Relaxed structures from a DFT study of interstitial H at the 1/2⟨111⟩ 71° mixed dislocation in Ta (Im-3m)

They can include metastable forms and reference structures, such as a clean host or a free molecule. Learned potentials proposed many of the starting structures, and made any amorphous part.

The defect in the perfect supercell (HTa216), relaxed in PBEsol with the first 18 atoms held:
217
Lattice="21.4369 0 -0.9474 12.0583 20.8855 0 0 0 8.5265" pbc="T T T"
Ta 24.117 9.283 0
Ta 20.097 11.603 0
Ta 6.699 6.962 0.947
Ta 18.757 13.924 0.947
Ta 5.359 9.283 1.895
Ta 17.418 11.603 1.895
Ta 24.117 9.283 2.842
Ta 20.097 11.603 2.842
Ta 6.699 6.962 3.79
Ta 18.757 13.924 3.79
Ta 5.359 9.283 4.737
Ta 17.418 11.603 4.737
Ta 24.117 9.283 5.684
Ta 20.097 11.603 5.684
Ta 6.699 6.962 6.632
Ta 18.757 13.924 6.632
Ta 5.359 9.283 7.579
Ta 17.418 11.603 7.579
Ta 0.016 0.002 0.008
Ta 8.038 -0.001 -0.001
Ta 16.07 0.001 0.001
Ta 4.021 2.322 0
Ta 12.053 2.322 -0.001
Ta 20.104 2.326 -0.002
Ta 8.038 4.642 0
Ta 16.079 4.641 0
Ta 4.02 6.963 0
Ta 12.057 6.963 0
Ta 20.098 6.965 -0.001
Ta 8.039 9.281 0
Ta 16.078 9.283 0
Ta 12.059 11.603 0
Ta 8.04 13.919 0.001
Ta 16.079 13.922 0
Ta 24.115 13.923 0
Ta 12.061 16.241 0.001
Ta 20.097 16.244 0
Ta 28.135 16.241 0.004
Ta 16.08 18.563 0.001
Ta 24.114 18.564 -0.001
Ta 2.684 0 0.949
Ta 10.717 0 0.946
Ta 18.767 0.006 0.948
Ta 6.699 2.321 0.947
Ta 14.734 2.324 0.947
Ta 2.682 4.644 0.947
Ta 10.717 4.643 0.947
Ta 18.757 4.646 0.947
Ta 14.738 6.962 0.948
Ta 22.777 6.963 0.947
Ta 10.719 9.283 0.948
Ta 18.758 9.284 0.947
Ta 6.699 11.601 0.948
Ta 14.738 11.603 0.947
Ta 22.776 11.603 0.947
Ta 10.719 13.922 0.947
Ta 26.795 13.922 0.949
Ta 14.74 16.242 0.948
Ta 22.777 16.244 0.947
Ta 10.722 18.562 0.95
Ta 18.758 18.565 0.947
Ta 26.795 18.563 0.947
Ta 5.361 0 1.896
Ta 13.395 0.001 1.891
Ta 1.345 2.324 1.895
Ta 9.377 2.321 1.894
Ta 17.418 2.325 1.893
Ta 5.361 4.642 1.895
Ta 13.397 4.643 1.896
Ta 21.439 4.645 1.893
Ta 9.379 6.962 1.895
Ta 17.417 6.965 1.894
Ta 13.398 9.283 1.895
Ta 21.437 9.283 1.895
Ta 9.379 11.601 1.894
Ta 25.455 11.603 1.895
Ta 13.399 13.923 1.895
Ta 21.436 13.924 1.894
Ta 9.379 16.24 1.895
Ta 17.419 16.244 1.895
Ta 25.455 16.241 1.895
Ta 13.401 18.562 1.895
Ta 21.437 18.564 1.895
Ta 29.471 18.558 1.895
Ta 0.008 0.004 2.844
Ta 8.039 0 2.841
Ta 16.065 0.006 2.827
Ta 4.022 2.322 2.843
Ta 12.056 2.324 2.841
Ta 20.108 2.335 2.834
Ta 8.038 4.642 2.842
Ta 16.077 4.646 2.841
Ta 4.02 6.963 2.842
Ta 12.058 6.963 2.842
Ta 20.097 6.965 2.841
Ta 8.039 9.281 2.842
Ta 16.077 9.284 2.842
Ta 12.059 11.602 2.842
Ta 8.038 13.919 2.842
Ta 16.079 13.923 2.842
Ta 24.115 13.922 2.842
Ta 12.059 16.246 2.842
Ta 20.097 16.244 2.842
Ta 28.135 16.237 2.843
Ta 16.08 18.564 2.843
Ta 24.117 18.563 2.842
Ta 18.792 0.027 3.738
Ta 2.684 0.001 3.792
Ta 10.715 0 3.788
Ta 6.699 2.321 3.789
Ta 14.733 2.325 3.788
Ta 2.681 4.643 3.789
Ta 10.716 4.644 3.789
Ta 18.756 4.648 3.791
Ta 14.738 6.964 3.79
Ta 22.778 6.963 3.789
Ta 10.718 9.282 3.79
Ta 18.757 9.284 3.79
Ta 6.698 11.599 3.789
Ta 14.738 11.603 3.789
Ta 22.776 11.602 3.79
Ta 10.72 13.921 3.789
Ta 26.794 13.92 3.789
Ta 14.739 16.243 3.79
Ta 22.776 16.243 3.79
Ta 10.724 18.563 3.789
Ta 18.758 18.565 3.79
Ta 26.793 18.561 3.787
Ta 5.36 0 4.737
Ta 13.38 0.004 4.734
Ta 1.345 2.323 4.739
Ta 9.376 2.322 4.737
Ta 17.413 2.34 4.732
Ta 5.36 4.642 4.737
Ta 13.396 4.644 4.736
Ta 21.438 4.643 4.737
Ta 9.378 6.962 4.737
Ta 17.417 6.964 4.738
Ta 13.398 9.284 4.737
Ta 21.437 9.283 4.737
Ta 9.379 11.6 4.737
Ta 25.455 11.602 4.738
Ta 13.4 13.922 4.737
Ta 21.436 13.923 4.737
Ta 9.382 16.226 4.734
Ta 17.419 16.244 4.737
Ta 25.453 16.242 4.737
Ta 29.465 18.496 4.726
Ta 13.401 18.564 4.738
Ta 21.436 18.564 4.737
H 29.807 20.304 5.208
Ta 0.006 0 5.683
Ta 8.037 0 5.684
Ta 16.012 0.025 5.697
Ta 4.021 2.322 5.685
Ta 12.05 2.325 5.683
Ta 20.101 2.326 5.686
Ta 8.038 4.642 5.684
Ta 16.078 4.647 5.684
Ta 4.02 6.963 5.684
Ta 12.057 6.963 5.684
Ta 20.098 6.965 5.684
Ta 8.039 9.281 5.684
Ta 16.078 9.283 5.684
Ta 12.059 11.602 5.684
Ta 8.039 13.913 5.685
Ta 16.079 13.923 5.685
Ta 24.114 13.922 5.684
Ta 12.063 16.244 5.685
Ta 20.096 16.244 5.684
Ta 28.129 16.226 5.688
Ta 16.08 18.564 5.685
Ta 24.113 18.563 5.684
Ta 2.68 0 6.632
Ta 10.714 0 6.632
Ta 6.698 2.321 6.632
Ta 14.724 2.332 6.634
Ta 2.681 4.643 6.631
Ta 10.716 4.643 6.631
Ta 18.758 4.645 6.631
Ta 14.738 6.964 6.631
Ta 22.778 6.963 6.632
Ta 10.719 9.282 6.632
Ta 18.758 9.284 6.632
Ta 6.699 11.6 6.632
Ta 14.739 11.602 6.632
Ta 22.776 11.603 6.632
Ta 10.72 13.92 6.633
Ta 26.794 13.921 6.633
Ta 14.74 16.244 6.631
Ta 22.775 16.243 6.631
Ta 10.733 18.552 6.638
Ta 18.757 18.564 6.632
Ta 26.79 18.564 6.634
Ta 18.796 0.017 6.682
Ta 5.36 0 7.579
Ta 13.392 0.003 7.577
Ta 1.344 2.325 7.579
Ta 9.375 2.322 7.578
Ta 17.419 2.326 7.58
Ta 5.36 4.642 7.579
Ta 13.396 4.644 7.58
Ta 21.44 4.645 7.579
Ta 9.378 6.962 7.579
Ta 17.417 6.963 7.579
Ta 13.399 9.283 7.579
Ta 21.437 9.283 7.579
Ta 9.38 11.6 7.579
Ta 25.456 11.603 7.579
Ta 13.4 13.922 7.579
Ta 21.436 13.923 7.579
Ta 9.38 16.238 7.58
Ta 17.419 16.244 7.579
Ta 25.455 16.245 7.58
Ta 13.402 18.56 7.579
Ta 21.435 18.564 7.579
Ta 29.474 18.551 7.595
